Simulation summary

formula, space group, theory, incompressibility [GPa]
YPdAuSi2, I-4m2, DFT-r2SCAN, 137
CuMg2AlSe4, I-42m, DFT-r2SCAN, 58
Sr4RhCuZn2, P-6m2, r²SCAN+rVV10, 26
Sc5ON4, Immm, DFT-r2SCAN, 209
V2O2(CN2), P-3m1, DFT-r2SCAN, 181
CaIn5S8, F-43m, r²SCAN+rVV10, 63
BaCa2Te3, P-3m1, r²SCAN+rVV10, 38
La7GeBi2N2, I4/mmm, r²SCAN+rVV10, 65
filled skutterudite BaRu4As12, -, DFT-r2SCAN, 131
FePd7, I4/mmm, DFT-r2SCAN, 185
La2Pt8Sb, Amm2, DFT-r2SCAN, 156
Ba3SrCa, Cmcm, DFT-r2SCAN, 10
Co2Mn3Ti(PO4)6, P1, r²SCAN+U, 139
In3SnBr5, P212121, r²SCAN+rVV10, 21
CrNbS5, P21/m, r²SCAN+rVV10, 43
CaPtAgAl5, Imm2, DFT-r2SCAN, 90
MgCu5Au6, Immm, DFT-r2SCAN, 144
Zr2TaB6, P6/mmm, DFT-r2SCAN, 266
La2Au6Ga, P-3m1, DFT-r2SCAN, 98
MoFe4Al3, P4/mmm, DFT-r2SCAN, 136
YMoRu, Imma, DFT-r2SCAN, 164
Ti3NbZn, C2/m, DFT-r2SCAN, 110
Zr4Ru5In, P4/mmm, DFT-r2SCAN, 189
ThCr2Si2-type RbCo2Se2, I4/mmm, DFT-r2SCAN, 41
Ca2MgIn2, C2/m, DFT-r2SCAN, 36
LaCoIn2Bi, P4/mmm, r²SCAN+rVV10, 70
C11H10Cu2I2N2S, P-1, r²SCAN+rVV10, 18
RbNbCl6, C2/c, r²SCAN+rVV10, 16
Y2Rh2Ge, C2/c, DFT-r2SCAN, 113
CuScF5, C2/c, DFT-r2SCAN, 93
CaCuSbSe3, P21/m, DFT-r2SCAN, 46
δ′-Ti2N, -, DFT-r2SCAN, 193